First-principles data

2H-WS$_2$ in P6$_3$/mmc was studied in vdW-DF2, where its C$_{33}$ equals 45.59 GPa, its C$_{44}$ equals 9.00 GPa and its ν (Hill average) equals 0.255.
Within r²SCAN, NiRu$_3$Hf$_8$ in P4/mmm is found to have a C$_{33}$ of 218.7 GPa, a C$_{44}$ of 64.63 GPa, a ν (Hill average) of 0.297, a longitudinal wave velocity of the polycrystalline aggregate of 4.255 km s⁻¹, a speed of sound (shear waves, polycrystal) of 2.284 km s⁻¹ and a θ$_D$ from elastic constants of 288.2 K.
Within GGA-PBEsol, NiRhTa$_4$ in I422 is found to have a C$_{33}$ of 416.1 GPa, a C$_{44}$ of 84.17 GPa, a ν (Hill average) of 0.350, a longitudinal wave velocity of the polycrystalline aggregate of 4.737 km s⁻¹, a speed of sound (shear waves, polycrystal) of 2.278 km s⁻¹ and a θ$_D$ from elastic constants of 302.8 K.
Within GGA-PBEsol, TlBaO$_6$I in P312 is found to have a C$_{33}$ of 82.62 GPa, a C$_{44}$ of 30.28 GPa, a ν (Hill average) of 0.335, a longitudinal wave velocity of the polycrystalline aggregate of 4.290 km s⁻¹, a speed of sound (shear waves, polycrystal) of 2.138 km s⁻¹ and a θ$_D$ from elastic constants of 280.1 K.